DFT results

crystal, space group, theory, formation energy per atom [eV/atom]
Li2Cs2Br3Cl, P4mm, PET-OMat-S (machine-learned potential), -1.85